Calculated properties

## monoclinic SrYMgTaO<sub>6</sub> [P2<sub>1</sub>, monoclinic]
r2SCAN results
modulus of elasticity in shear: 85 GPa
Young's modulus: 215 GPa

## monoclinic MgTlAs [P2<sub>1</sub>/m, monoclinic]
r2SCAN results
modulus of elasticity in shear: 19 GPa
Young's modulus: 48 GPa

## orthorhombic Ta<sub>2</sub>Nb<sub>3</sub>O<sub>12</sub> [Pbcn, orthorhombic]
r2SCAN results
modulus of elasticity in shear: 29 GPa
Young's modulus: 75 GPa

## rhombohedral TiW<sub>4</sub>C<sub>5</sub> [R-3m, rhombohedral]
r2SCAN results
modulus of elasticity in shear: 274 GPa
Young's modulus: 661 GPa